Calculated properties

A (110)-oriented surface of Cu2IrNi (P4mm) (5.5 Å thick) was studied in HSE12s (remark: doubtful: it includes the strain energy of another functional's geometry), where its surface energy equals 1.98 J/m².
Within HSE06, a (110)-oriented surface of L21 InPd2Sc (6.9 Å thick) (remark: doubtful: it includes the strain energy of another functional's geometry) is found to have a surface energy of 1.25 J/m².
Within HSE06, a (010)-oriented surface of Al3Fe3Mn2 (Immm) (7.9 Å thick) is found to have a magnetic moment of 1.65 μB per atom.
The Mg(W) defect in hexagonal CW (with 4.17% magnesium) was studied in r²SCAN, where its lattice constant a equals 2.920 Å, its lattice constant c equals 2.830 Å, its mean distance from the doped site to its 6 nearest neighbours equals 2.294 Å and its change in volume per atom equals 0.366 %.